Computed values

| Crystal | Symmetry | Case | Method | Remark | Result |
|---|---|---|---|---|---|
| IrAl | Pm, no. 6 | - | DFT (r2SCAN) | - | DOS near EF (about ±0.2 eV) 0.373 states/eV per atom |
| Ta2CuRuNi2Ga2 | C222, no. 21 | lattice parameters set to V2CuRuNi2Ga2 values | DFT-LDA | - | DOS near EF (about ±0.2 eV) 0.481 states/eV per atom |
| Zr3CN2 | Immm, no. 71 | - | DFT (r2SCAN) | - | DOS near EF (about ±0.2 eV) 0.276 states/eV per atom; direction-averaged ωp 6.811 eV; mean ρ0 × λ over crystal directions 9.696 10⁻¹⁶ Ω m² |
| BaAg3Ge | I4mm, no. 107 | lattice parameters set to BaAg3Pb values | DFT (PBEsol) | - | DOS near EF (about ±0.2 eV) 0.447 states/eV per atom |
| CoCuAl | P4/nmm, no. 129 | - | LDA (VWN) | - | DOS near EF (about ±0.2 eV) 0.772 states/eV per atom; spin polarization near EF -55.58 %; maximum site-projected spin moment 1.277 Bohr magnetons |
| Sc2Rh4ZnGa | P4/mmm | - | MS0 | - | DOS near EF (about ±0.2 eV) 0.311 states/eV per atom |
| Ir2ZnGa | P4/mmm, no. 123 | lattice parameters set to Ir2ZnAl values | r2SCAN+SOC | - | DOS near EF (about ±0.2 eV) 0.227 states/eV per atom; average Fermi velocity 9.207 10⁵ m/s |
| TiVGe | P4/nmm | - | HSE12 | - | DOS near EF (about ±0.2 eV) 0.399 states/eV per atom |
| TaVTi4Ga2 | I4/mmm, no. 139 | (001) biaxial strain, ε = +2% | DFT-LDA | - | DOS near EF (about ±0.2 eV) 1.415 states/eV per atom; spin polarization near EF -16.66 %; maximum site-projected spin moment 0.702 Bohr magnetons |
| AuPd2Sn | P3m1 | on the lattice of AuAg2Sn | hybrid DFT (HSE06) | - | DOS near EF (about ±0.2 eV) 0.405 states/eV per atom; average Fermi velocity 6.092 10⁵ m/s |
| TiPdNiGa | F-43m, no. 216 | - | DFT (PBEsol) | - | DOS near EF (about ±0.2 eV) 0.825 states/eV per atom; average Fermi velocity 2.959 10⁵ m/s |
| TiPtS3Te | P3m1, no. 156 | - | v2-sregTM | - | DOS near EF (about ±0.2 eV) 0.396 states/eV per atom |
| Ti2ZnGa | P4/mmm, no. 123 | - | HSEsol | - | DOS near EF (about ±0.2 eV) 0.609 states/eV per atom; average Fermi velocity 3.466 10⁵ m/s; polycrystalline shear modulus in the Voigt-Reuss-Hill approximation 55.40 GPa; VRH Young's modulus 145.8 GPa; elastic stiffness coefficient c11 205.5 GPa; elastic stiffness coefficient c12 76.28 GPa |
| Mg4ZnAl | I422 | - | DFT (PBEsol) | - | DOS near EF (about ±0.2 eV) 0.395 states/eV per atom; direction-averaged ωp 6.732 eV; intraband plasma frequency ωp (E ∥ ab) 6.488 eV; c-axis unscreened plasma energy 7.195 eV; mean ρ0 × λ over crystal directions 11.03 10⁻¹⁶ Ω m²; ab-plane ρ × λ 11.66 10⁻¹⁶ Ω m² |
| Ga3Al2N4P | R3m, no. 160 | - | DFT (r2SCAN) | - | DOS near EF (about ±0.2 eV) 0.063 states/eV per atom |
| Mn3Te4 | R-3m, no. 166 | - | hybrid DFT (HSE06) | doubtful | DOS near EF (about ±0.2 eV) 0.283 states/eV per atom; spin polarization near EF 99.70 % |